DFT results

Cs2CdO2 [I4/mmm, tetragonal] was studied in r2SCAN+rVV10, where its G-modulus equals 9 GPa and its Young modulus equals 25 GPa.

Sc6Ta2C7 [C2/m, monoclinic] was studied in r2SCAN meta-GGA, where its mass per unit volume equals 6.08 g cm⁻³, its energy relative to the most stable decomposition products equals 79 meV/atom, its E_coh equals 6.89 eV/atom and its total DOS at the Fermi energy equals 0.31 per eV per atom.

a Tm3Pt2Ga9(011) slab [Immm, orthorhombic] was studied in r2SCAN meta-GGA (remark: perhaps lowered by a distortion), where its specific surface energy equals 1.12 J/m^2.

Within r2SCAN meta-GGA, Ni3GeSi5 [P3m1, trigonal] is found to have a ΔE_f of -0.29 eV/atom.

A H interstitial (H_i) in Ba2WO5 [Pnma, orthorhombic] was studied in the study of a defect (r2SCAN, against HSE06's band edges, with one trapped carrier's self-interaction removed), where its formation energy of the defect with the Fermi level at mid-gap, under growth conditions that favour it equals -0.03 eV.

Within r2SCAN meta-GGA, Hf13Mo3N16 [R3m, rhombohedral] is found to have a G-modulus of 162 GPa and a Young modulus of 407 GPa.

Hf4N3 [R3m, rhombohedral] was studied in r2SCAN meta-GGA, where its ΔE_f equals -1.64 eV/atom.

KZr2AsS2 [P-3m1] was studied in r2SCAN meta-GGA, where its average volume per atom equals 22.1 Å3/atom.